First-principles data

PdPtNiGa [No. 129] was studied in PBEsol, where its density of states within about 0.2 eV of the Fermi energy equals 0.873 states/eV per atom.

When unstrained NbTe2 (phase not stated) is measured, the band gap is 0 eV (metallic, no gap). NbTe2 [P63/mmc] (+2% biaxial strain in the (0001) plane) was studied in rev-vdW-DF2, where its calculated E_g equals 0.00 eV.

Cs2MgPb [No. 63] was studied in r2SCAN, where its bulk elastic modulus equals 11 GPa.

C9H3Cl2NO2S [No. 15] (pressurized to 3 GPa) was studied in r2SCAN+D4, where its average electron effective mass equals 2.96 m_e.